ZnInGaO$_4$ [R3m]
functional: DFT (r2SCAN)
bulk modulus: 181 GPa

Ba2Sr2Zn3Si5 [P-6m2]
functional: DFT (r2SCAN)
free-carrier plasma energy without interband screening: 3.22 eV
minimum Drude plasma frequency over polarization directions: 0.17 eV
lowest volume plasmon energy E$_p$: 11.56 eV
percentage of solar radiation absorbed by an opaque slab: 55 %
T$_{lum}$ (film thickness 10 nm): 36 %
hyperbolic spectral bandwidth Δ(ħω): 0.48 eV

KLi$_6$IrO$_6$ [R$\bar{3}$m]
functional: DFT (r2SCAN)
magnitude of the Li quadrupole coupling constant: 0.184 MHz
highest NQR transition frequency for Li: 0.094 MHz
electric field gradient (EFG) V$_{zz}$ at oxygen nuclei: 9.41 ×10²¹ V/m²
EFG asymmetry parameter η at the O site: 0.42
magnitude of the O quadrupole coupling constant: 5.83 MHz
highest NQR transition frequency for O: 1.69 MHz

GaOsO4 [I41md]
functional: DFT (r2SCAN)
Os spin moment magnitude (with SOC): 1.12 Bohr magnetons

ScZrPdZn [P4mm]
functional: DFT (r2SCAN)
rigidity modulus: 38.9 GPa
Young's modulus: 104 GPa
transverse contraction ratio: 0.34
mass density: 7.00 g/cm^3
bulk modulus under hydrostatic loading: 111 GPa
universal elastic anisotropy (A$_U$): 0.52

RbAgGeF$_6$ [P312]
functional: DFT (r2SCAN)
electron DOS effective mass: 0.65 m_e
300 K effective density of conduction-band states N$_C$: 1.3e+19 per cm³
energy of the next conduction band above the lowest one: 3.67 eV
hole effective mass: 48 m_e
valence band DOS mass: 37 m_e
effective density of states in the valence band at 300 K: 5.6e+21 per cm³

CaIr2Al9 [I41/amd]
functional: DFT (r2SCAN)
free-carrier plasma energy without interband screening: 2.64 eV
minimum Drude plasma frequency over polarization directions: 2.15 eV
lowest volume plasmon energy E$_p$: 17.28 eV
percentage of solar radiation absorbed by an opaque slab: 40 %
T$_{lum}$ (film thickness 10 nm): 17 %
hyperbolic spectral bandwidth Δ(ħω): 0.00 eV

La$_4$P$_3$Te [P6$_3$/mmc]
functional: r2SCAN+rVV10
real permittivity ε′ at 633 nm: 12
ε″(633 nm): 5.2

FeNi$_6$Au [P4/mmm]
functional: DFT (r2SCAN)
DOS at E$_F$ with SOC: 0.77 per eV per atom

SrAuSn$_4$ [Cmcm]
functional: DFT (r2SCAN)
density of states at the Fermi level: 0.41 per eV per atom

La2ZnIn3 [Pmm2]
functional: DFT (r2SCAN)
free-carrier plasma energy without interband screening: 3.44 eV
minimum Drude plasma frequency over polarization directions: 2.88 eV
lowest volume plasmon energy E$_p$: 12.26 eV
localised surface plasmon Q factor (−ε$_1$/ε$_2$) for 633 nm light: 0.18
percentage of solar radiation absorbed by an opaque slab: 45 %
T$_{lum}$ (film thickness 10 nm): 30 %

Sr3CaAu4 [Im-3m]
functional: DFT (r2SCAN)
Sr 4d projected DOS at the Fermi level (states/eV per Sr atom): 0.84
Ca 3d projected DOS at the Fermi level (states/eV per Ca atom): 0.68
Au 5d projected DOS at the Fermi level (states/eV per Au atom): 0.048